According to r2SCAN+rVV10, the point defect Li_Cd in wurtzite cadmium(II) selenide in P6_3mc has a Bader charge of the Li atom in charge state -1 of 0.88 e.
According to r2SCAN, Li on Ge's site in GeSi3 in P-4m2 (an ordered alloy) (remark: this charge state isn't settled; may be far off, from a poor partition) has a Bader charge of the Li atom in charge state 0 of 0.83 e and a Bader charge of the Li atom in charge state -1 of 0.82 e.
At the r2SCAN+rVV10 level, Li on Ge's site in alpha-GeSe in Pnma shows a Bader charge of the Li atom in charge state -1 of 0.89 e.
At the r2SCAN level, Li on Zr's site in ZrO2 in Pca21 (remark: this charge state isn't settled) shows a Bader charge of the Li atom in charge state +2 of 0.90 e.
According to r2SCAN+rVV10, the point defect Li_In in indium monophosphide (InP) has a Bader charge of the Li atom in charge state -2 of 0.85 e.
According to r2SCAN+rVV10, a top Li atom (originally bonded to 5 F) carrying 1 CH3CN on (100) facet of LiF (surface area of 1.18 nm² per cell) has a Bader atomic charge of Li of 0.92 e, a net Bader charge of all ligands of -0.01 e, an outward atomic displacement of Li of 0.15 Å, a d_min(Li–surface) of 1.98 Å and a number of bonds anchoring the lithium atom to the surface that remain of 5.
According to r2SCAN, the point defect Li_Si in sinoite (disilicon dinitride oxide) has a Bader charge of the Li atom in charge state +3 of 0.91 e, a Bader charge of the Li atom in charge state +1 of 0.91 e, a Bader charge of the Li atom in charge state 0 of 0.87 e, a Bader charge of the Li atom in charge state -1 of 0.87 e and a Bader charge of the Li atom in charge state -3 of 0.87 e.
According to r2SCAN, the point defect Li_In in IGZO (ZnInGaO4) in R3m (remark: this charge state isn't settled) has a Bader charge of the Li atom in charge state +1 of 0.89 e and a Bader charge of the Li atom in charge state -2 of 0.91 e.